When the reaction [C4H10Si]H* + Ru(EtCp)2 → [C4H10Si]Ru(EtCp)* + EtCpH (Ru(EtCp)2 = bis(ethylcyclopentadienyl)ruthenium) at a full inhibitor layer of butylsilane (bound by SiH3(nBu) → SiC4H11* + ½ H2; 5.6 per nm²) on bare (100) face of TiN (at a gas pressure of 10 Pa, in a 1.78 nm² simulation cell) is calculated with transition-state theory on optB88-vdW//r2SCAN+rVV10 (remark: not checked against measurements; from a constrained structure, not a true saddle; other bonds change too; the final products' energy is unknown; with estimated vibrations), the log10 of the net rate per site in s⁻¹, ignoring competing reactions (150 °C) is -85.8, the log10 of the net rate per site in s⁻¹, ignoring competing reactions (250 °C) is -69.6 and the log10 of the net rate per site in s⁻¹, ignoring competing reactions (350 °C) is -58.6.
We ran transition-state theory on HSE06-D3(BJ)//r2SCAN+rVV10 on the reaction Si-H* + RuCp2 → Si-Ru(C5H5)* + CpH (with further changes of bonds; RuCp2 = bis(cyclopentadienyl)ruthenium) on H-covered Si0.5Ge0.5(100)-(2×1) in which both atoms of every dimer carry one H each (at a gas pressure of 10 Pa, in a 1.22 nm² simulation cell) (remark: r2SCAN+rVV10 missed its lab check on sticking probabilities; one random arrangement of the alloy; other bonds change too) and found that its log10 of the net rate per site in s⁻¹, ignoring competing reactions (150 °C) is -13.1, its log10 of the net rate per site in s⁻¹, ignoring competing reactions (250 °C) is -10.5, its log10 of the net rate per site in s⁻¹, ignoring competing reactions (350 °C) is -8.8 and its log10 of the net rate per site in s⁻¹, ignoring competing reactions (450 °C) is -7.4.
We ran transition-state theory on rev-vdW-DF2//r2SCAN+rVV10 on the reaction [C4H9S]* + Si(OH)(OtBu)3 → OH* + [C4H9S]Si(OtBu)3 (Si(OH)(OtBu)3 = tris(tert-butoxy)(hydroxy)silane) at a full inhibitor layer of butanethiol (bound by BuSH → C4H9S* + ½ H2; 5.7 per nm²), less one molecule per cell, on clean (0001) surface of ruthenium (at a gas pressure of 10 Pa, in a 1.57 nm² simulation cell) (remark: not checked against measurements; a surface atom is drawn up, over an unknown barrier; an inhibitor lifts off the surface, over an unknown barrier; from a constrained structure, not a true saddle; the final products' energy is unknown; with estimated vibrations) and found that its log10 of the net rate per site in s⁻¹, ignoring competing reactions (150 °C) is -82.9, its log10 of the net rate per site in s⁻¹, ignoring competing reactions (250 °C) is -67.5 and its log10 of the net rate per site in s⁻¹, ignoring competing reactions (350 °C) is -57.0.
When the reaction Ru(tmm)(CO)3 → Ru(tmm)(CO)2* + CO* (Ru(tmm)(CO)3 = tricarbonyl(trimethylenemethane)ruthenium) on bare Cu(111) (0.88 nm² cell, gas at 10 Pa) is calculated with transition-state theory on r2SCAN+rVV10 (remark: this method missed its lab check on sticking probabilities; a lower, reacted state exists; an approximate top, which may be no true saddle; the product can fall back, so it assumes a further step that takes 1 s), the log10 of the net rate per site in s⁻¹, ignoring competing reactions (150 °C) is 4.2, the log10 of the net rate per site in s⁻¹, ignoring competing reactions (250 °C) is 2.7, the log10 of the net rate per site in s⁻¹, ignoring competing reactions (350 °C) is 0.2 and the log10 of the net rate per site in s⁻¹, ignoring competing reactions (450 °C) is -1.6.
When the reaction [C7H5O2]* + Ru(tmm)(CO)3 → [C7H5O2]Ru(tmm)(CO)2* + CO (Ru(tmm)(CO)3 = tricarbonyl(trimethylenemethane)ruthenium) at a full inhibitor layer of benzoic acid (bound by PhCOOH + OH* → C7H5O2* + H2O; 3.4 per nm²), less one molecule per cell, on amorphous SiO2 with 4.1×10¹⁴ OH/cm² (at a gas pressure of 10 Pa, in a 1.45 nm² simulation cell) is calculated with transition-state theory on r2SCAN+rVV10 (remark: not checked against measurements; an unconfirmed saddle; one patch of a glass that a learned potential made; the slab has a lower form; with estimated vibrations), the log10 of the net rate per site in s⁻¹, ignoring competing reactions (150 °C) is -12.1, the log10 of the net rate per site in s⁻¹, ignoring competing reactions (250 °C) is -9.7 and the log10 of the net rate per site in s⁻¹, ignoring competing reactions (350 °C) is -8.1.
We ran transition-state theory on rev-vdW-DF2//r2SCAN+rVV10 on the reaction Ru(cymene)(chd) → C16H21Ru* + H* (by C-H scission, and then H2O leaves to the gas, taking the surface's OH with it; Ru(cymene)(chd) = (1,3-cyclohexadiene)(p-cymene)ruthenium) on wurtzite-type CoO(0001) surface with a bridging OH coverage of 5.7 nm⁻² (model of the native oxide of Co) (at a gas pressure of 10 Pa, in a 1.40 nm² simulation cell) (remark: this method missed its lab check on sticking probabilities; a lower path may exist; an upper limit; this method nearly closes the oxide's gap; with estimated vibrations) and found that its log10 of the net rate per site in s⁻¹, ignoring competing reactions (150 °C) is -5.9, its log10 of the net rate per site in s⁻¹, ignoring competing reactions (250 °C) is -5.3, its log10 of the net rate per site in s⁻¹, ignoring competing reactions (350 °C) is -4.9 and its log10 of the net rate per site in s⁻¹, ignoring competing reactions (450 °C) is -4.5.
We ran transition-state theory on optB88-vdW//r2SCAN+rVV10 on the reaction [C8H18O3P]H* + MoCl5 → [C8H18O3P]MoCl4* + HCl at a full inhibitor layer of octylphosphonic acid (bound by OctPO3H2 → OctPO3H2*; 4.5 per nm²) on amorphous Al2O3 with 7.2×10¹⁴ OH/cm² (at a gas pressure of 10 Pa, in a 1.11 nm² simulation cell) (remark: not checked against measurements; a chelated product may be lower; from a constrained structure, not a true saddle; one patch of a glass that a learned potential made; the reference layer relaxed to a lower form; the slab has a lower form; with estimated vibrations) and found that its log10 of the net rate per site in s⁻¹, ignoring competing reactions (250 °C) is -22.9, its log10 of the net rate per site in s⁻¹, ignoring competing reactions (400 °C) is -18.4 and its log10 of the net rate per site in s⁻¹, ignoring competing reactions (550 °C) is -15.4.
When the reaction O-[C4H12NSi]* + HfCl4 → O-HfCl3* + [C4H12NSi]Cl at a full inhibitor layer of bis(dimethylamino)dimethylsilane (bound by SiMe2(NMe2)2 + H* → SiC4H12N* + C2H7N; 2.0 per nm²), less one molecule per cell, on amorphous MoO3 with 4.1 OH per nm² (a model of molybdenum's native oxide) (1.46 nm² cell, gas at 10 Pa) is calculated with transition-state theory on HSE06-D3(BJ)//r2SCAN+rVV10 (remark: not checked against measurements; a surface atom is drawn up, over an unknown barrier; from a constrained structure, not a true saddle; one patch of a glass that a learned potential made; the reference layer relaxed to a lower form; with estimated vibrations), the log10 of the net rate per site in s⁻¹, ignoring competing reactions (150 °C) is -9.1, the log10 of the net rate per site in s⁻¹, ignoring competing reactions (250 °C) is -7.0 and the log10 of the net rate per site in s⁻¹, ignoring competing reactions (350 °C) is -6.0.
When the reaction [C6H6N]* + MoCl5 → Cl* + [C6H6N]MoCl4 at a full inhibitor layer of aniline (bound by aniline + OH* → C6H6N* + H2O; 4.9 per nm²), less one molecule per cell, on hydroxylated wurtzite ZnO(0001), with 5.6 bridging OH per nm² (1.44 nm² cell, gas at 10 Pa) is calculated with transition-state theory on r2SCAN+rVV10 (remark: not checked against measurements; from a constrained structure, not a true saddle; in the adsorbed product the ligand only bridges to the surface; its electronic state is in doubt; other bonds change too; the adsorbed precursor is ionized, so this holds only at about one per cell; the polar slab has an unscreened field; the reference layer relaxed to a lower form; with estimated vibrations), the log10 of the net rate per site in s⁻¹, ignoring competing reactions (250 °C) is -3.8, the log10 of the net rate per site in s⁻¹, ignoring competing reactions (400 °C) is -3.1 and the log10 of the net rate per site in s⁻¹, ignoring competing reactions (550 °C) is -2.6.
When the reaction [C4H9S]* + InMe3 → Me* + [C4H9S]InMe2 (InMe3 = trimethylindium) at a full inhibitor layer of butanethiol (bound by BuSH + OH* → C4H9S* + H2O; 3.3 per nm²), less one molecule per cell, on amorphous HfO2 with 6.7 OH per nm² (1.19 nm² cell, gas at 10 Pa) is calculated with transition-state theory on HSE06-D3(BJ)//r2SCAN+rVV10 (remark: not checked against measurements; no saddle was found; one patch of a glass that a learned potential made; the products lie above the transition state; with estimated vibrations), the log10 of the net rate per site in s⁻¹, ignoring competing reactions (150 °C) is -17.4, the log10 of the net rate per site in s⁻¹, ignoring competing reactions (250 °C) is -13.0 and the log10 of the net rate per site in s⁻¹, ignoring competing reactions (350 °C) is -10.0.
We ran transition-state theory on optB88-vdW//r2SCAN+rVV10 on the reaction [C4H9S]* + HfCl4 → Cl* + [C4H9S]HfCl3 at a full inhibitor layer of butanethiol (bound by BuSH → C4H9S* + ½ H2; 7.0 per nm²) on clean (111) surface of rhodium (at a gas pressure of 10 Pa, in a 0.99 nm² simulation cell) (remark: not checked against measurements; an inhibitor lifts off the surface, over an unknown barrier; from a constrained structure, not a true saddle; its electronic state is in doubt; r2SCAN+rVV10's magnetism here may be an artefact; the final products' energy is unknown; with estimated vibrations) and found that its log10 of the net rate per site in s⁻¹, ignoring competing reactions (150 °C) is -39.0, its log10 of the net rate per site in s⁻¹, ignoring competing reactions (250 °C) is -31.7 and its log10 of the net rate per site in s⁻¹, ignoring competing reactions (350 °C) is -26.7.
We ran transition-state theory on rev-vdW-DF2//r2SCAN+rVV10 on the reaction Ru(EtCp)2 → C14H17Ru* + H* (by C-H scission, on the surface's metal atoms; Ru(EtCp)2 = bis(ethylcyclopentadienyl)ruthenium) at a full inhibitor layer of (dimethylamino)trimethylsilane (bound by SiMe3(NMe2) + H* → SiC3H9* + C2H7N; 2.5 per nm²), less one molecule per cell, on disordered RuO2 on Ru(0001) with an OH density of 3.8 nm⁻² (ruthenium native-oxide model) (at a gas pressure of 10 Pa, in a 1.57 nm² simulation cell) (remark: not checked against measurements; from a constrained structure, not a true saddle; its electronic state is in doubt; one patch of a glass that a learned potential made; other bonds change too; the product can fall back, so it assumes a further step that takes 1 s; with estimated vibrations) and found that its log10 of the net rate per site in s⁻¹, ignoring competing reactions (150 °C) is -14.8, its log10 of the net rate per site in s⁻¹, ignoring competing reactions (250 °C) is -14.7 and its log10 of the net rate per site in s⁻¹, ignoring competing reactions (350 °C) is -14.7.
We ran transition-state theory on r2SCAN+rVV10 on the reaction [C5H7O2]* + CoCp(CO)2 → [C5H7O2]Co(C5H5)(CO)* + CO (CoCp(CO)2 = dicarbonyl(cyclopentadienyl)cobalt) at a full inhibitor layer of acetylacetone (enol) (bound by Hacac → C5H7O2* + ½ H2; 2.7 per nm²) on clean (0001) surface of cobalt (at a gas pressure of 10 Pa, in a 1.47 nm² simulation cell) (remark: not checked against measurements; a higher saddle may lie on the way; no saddle was found; the products lie above the transition state; with estimated vibrations) and found that its log10 of the net rate per site in s⁻¹, ignoring competing reactions (150 °C) is -21.1, its log10 of the net rate per site in s⁻¹, ignoring competing reactions (250 °C) is -17.3 and its log10 of the net rate per site in s⁻¹, ignoring competing reactions (350 °C) is -14.7.
When the reaction [C6H6N]* + HfCp2Cl2 → Cl* + [C6H6N]Hf(C5H5)2Cl* (HfCp2Cl2 = dichlorobis(cyclopentadienyl)hafnium) at a full inhibitor layer of aniline (bound by aniline → C6H6N* + ½ H2; 2.7 per nm²) on clean (110) surface of tungsten (at a gas pressure of 10 Pa, in a 1.48 nm² simulation cell) is calculated with transition-state theory on optB88-vdW//r2SCAN+rVV10 (remark: not checked against measurements; an unconfirmed saddle; the product can fall back, so it assumes a further step that takes 1 s; with estimated vibrations), the log10 of the net rate per site in s⁻¹, ignoring competing reactions (150 °C) is -5.5, the log10 of the net rate per site in s⁻¹, ignoring competing reactions (250 °C) is -5.3 and the log10 of the net rate per site in s⁻¹, ignoring competing reactions (350 °C) is -6.8.
We ran transition-state theory on HSE06-D3(BJ)//r2SCAN+rVV10 on the reaction MoF6 → MoF5* + F* on GaN(0001) slab in which three of every four top gallium atoms carry OH and the fourth carries H2O (at a gas pressure of 10 Pa, in a 1.05 nm² simulation cell) (remark: r2SCAN+rVV10 missed its lab check on sticking probabilities; includes a surface proton's move; other bonds change too; the polar slab has an unscreened field; the product can fall back, so it assumes a further step that takes 1 s; the saddle may be that of another motion; the slab has a lower form; with estimated vibrations) and found that its log10 of the net rate per site in s⁻¹, ignoring competing reactions (150 °C) is -2.7, its log10 of the net rate per site in s⁻¹, ignoring competing reactions (250 °C) is 0.4, its log10 of the net rate per site in s⁻¹, ignoring competing reactions (350 °C) is 0.8 and its log10 of the net rate per site in s⁻¹, ignoring competing reactions (450 °C) is -0.9.
We ran transition-state theory on optB88-vdW//r2SCAN+rVV10 on the reaction MoCl5 → MoCl5* (between the inhibitors) at a full inhibitor layer of hexanethiol (bound by HexSH → C6H13S* + ½ H2; 5.9 per nm²), less one molecule per cell, on clean (110) surface of molybdenum (at a gas pressure of 10 Pa, in a 1.54 nm² simulation cell) (remark: not checked against measurements; from a constrained structure, not a true saddle; its electronic state is in doubt; the adsorbed precursor is ionized, so this holds only at about one per cell; the inhibitors move aside, over an unknown barrier; the reference layer relaxed to a lower form; the top may be a constrained point on the way into the layer; with estimated vibrations) and found that its log10 of the net rate per site in s⁻¹, ignoring competing reactions (250 °C) is 4.1, its log10 of the net rate per site in s⁻¹, ignoring competing reactions (400 °C) is 4.1 and its log10 of the net rate per site in s⁻¹, ignoring competing reactions (550 °C) is 3.9.